With HSE06 on r²SCAN geometries, we obtain for an O atom (bonded to 2 In and 2 Zn; 3.42 Å from the defect) at interstitial H (charge -1; as a hydroxyl; nearest metals Zn at 2.4 Å, Ga at 2.5 Å, In at 2.5 Å, In at 2.8 Å and Ga at 3.2 Å) in amorphous InGaZnO4 of low density (5.53 g/cm³) (remark: such values missed their lab check; a learned potential made the glass; metals trap two of the electrons, and in HSE06 such forms are almost never as stable as charge +1; includes a lasting rearrangement of the glass; the sign means little, as η is near 1) a nuclear quadrupole coupling constant C_Q of ¹⁷O of -3.12 MHz.